DFT results

vdW-DF2 predicts that a 2D slab of CuSnO₂ [P4mm] (3-layer) (remark: doubtful) has a work function of 5.56 eV.
GGA-PBEsol predicts that a (010)-oriented Nb₂AsP surface [Imm2] (thickness t = 5.1 Å) has a work function of 4.46 eV.
r²SCAN gives a (001)-oriented CaGe surface [Cmcm] (thickness t = 3.9 Å) a work function of 2.88 eV.
GGA-PBE predicts that the (001) surface of TaNb2C3 [Immm] (14.3 Å film) has a work function of 3.83 eV.